Computed values

When the initial uptake of HfCl4 after the inhibitor pivalic acid (100 Pa; a layer with a one-molecule gap in each cell wherever it stays) on Cu(111) (clean) vs. a-SiO2 (4.1 OH nm⁻²) (precursor at 10 Pa) is calculated with transition-state theory on optB88-vdW//r2SCAN+rVV10 (no better than guessing on published processes) (remark: r2SCAN+rVV10 missed its lab check on sticking probabilities; first steps on ideal surfaces, not a film's selectivity; one patch of a glass that a learned potential made; the slab has a lower form; this approach missed its lab check on selectivity; uptake on Cu(111) is rough; uptake on SiO2 may be too low), the log10 of the uptake rate ratio of Cu(111) to SiO2 at 150 °C is 0.0 and the log10 of the uptake rate ratio of Cu(111) to SiO2 at 250 °C is 0.0.